Task: estimate the r²SCAN on HSE06 geometries result for Zn on In's site in bixbyite In2O3 (Ia-3) (charge 0, spin 1/2, on the In site with 6 O at a mean 2.19 Å, about C2 symmetry, nucleus: In with 6 O at 2.12 to 2.42 Å, 2.42 Å from the atom with the most spin, mean of 2 alike) (remark: a lower, rearranged state exists).
Answer: indium-115 quadrupole coupling constant eQV_zz/h -102 MHz and net spin within the atom's Voronoi cell -0.002 electrons

Q: What does DFT-HSE06 give for a vacancy of In in InGaZnO4 (P2/m) (Ga and Zn ordered in rows, charge -1, spin 1, on the In site with 6 O at a mean 2.19 Å, about C2h symmetry, nucleus: In with 6 O at 2.15 to 2.21 Å, 3.82 Å from the atom with the most spin, mean of 2 alike) (remark: this charge is never the stable one)?
A: The indium-115 quadrupole coupling constant eQV_zz/h is 148 MHz, the EFG asymmetry parameter η is 0.76 and the net spin within the atom's Voronoi cell is 0.000 electrons.